Calculated properties

compound, symmetry, functional, remark, result
Sc6MgTe2, P-62m, r2SCAN meta-GGA, -, magnetic moment 0.17 Bohr magnetons per atom
Cu1 F8 Na6, I4/mmm, r2SCAN meta-GGA, -, magnetization 0.061 T
In2Te2S, Imm2, r2SCAN+rVV10, -, hole effective mass along the b axis 0.49 mₑ; mh* (∥ a) 0.75 mₑ; effective hole mass along the crystallographic c axis 0.87 mₑ
Be2 Mg1 N2, P-3m1, r2SCAN meta-GGA, -, bulk-to-shear modulus ratio 1.09; P-wave velocity VP 12.0 km/s; vt 7.68 km/s; average sound speed v_avg 8.44 km/s; T_Debye 1279 K; minimum lattice contribution to the thermal conductivity 3.9 W/(m·K)
Ba1 In2 Sr1 Zn2, P-3m1, r2SCAN meta-GGA, -, wavelength of the reflectance dip 450 nm; minimum reflectance of the dip 41 %
CuBe2GaS4, I-42m, HSE06 hybrid DFT, -, computed lowest direct bandgap 3.57 eV; computed band gap in the presence of spin-orbit coupling 3.40 eV
Ag3 Au2 Sr1, P6/mmm, r2SCAN meta-GGA, -, worst-axis ρ0λ 15.9 ×10⁻¹⁶ Ω m²
Cd2 F9 Na1 Rb3, P-3m1, r2SCAN meta-GGA, -, orbital-resolved DOS at EF for Cd 4d (eV⁻¹ per Cd atom) 0.33; orbital-resolved DOS at EF for F 2p (eV⁻¹ per F atom) 0.27
Ag3 S4 U1, P2/c, r2SCAN shifted to the HSE06 gap, -, n(589 nm) at 8° from c 2.96; refractive index at 589 nm for light polarized along b 3.21; principal refractive index at 589 nm (axis close to the bc-plane normal) 3.21
Cl2 Pu1 Rb1 Te1, Cmcm, r2SCAN+rVV10, -, magnetization 0.34 T; P(EF) 100 %
Bi1 Ca2 Ge2, P4/mbm, r2SCAN+rVV10, "metallic, and in good metals electrons carry most of the heat", bulk-to-shear modulus ratio 1.79; P-wave velocity VP 4.02 km/s; vt 2.28 km/s; average sound speed v_avg 2.53 km/s; T_Debye 256 K; minimum lattice contribution to the thermal conductivity 0.55 W/(m·K)
Ag1 Cl4 Cs1 Tl2, Cmcm, HSE06 hybrid DFT, -, computed lowest direct bandgap 3.72 eV; computed band gap in the presence of spin-orbit coupling 3.59 eV; computed minimum vertical band gap in the presence of SOC 3.60 eV
Ni15 Sn4 Zr1, P4/mmm, r2SCAN meta-GGA, -, atomic volume 12.6 A^3/atom
Cu4 Ge3 Sb1 Sr2, P-4m2, r2SCAN meta-GGA, -, interband imaginary permittivity ε″ at 0.5 eV 106; interband imaginary permittivity ε″ at 0.75 eV 44; interband imaginary permittivity ε″ at 1 eV 27; interband imaginary permittivity ε″ at 1.25 eV 16; interband imaginary permittivity ε″ at 1.5 eV 13; interband imaginary permittivity ε″ at 2 eV 8.3
Cr1 O2, C2/m, HSE06 hybrid DFT, -, size of the largest magnetic moment inside any chromium atomic sphere 1.86 μ_B; size of the largest magnetic moment inside any oxygen atomic sphere 0.11 μ_B
YTe2, Immm, r2SCAN+rVV10, -, D(EF) 0.31 per eV per atom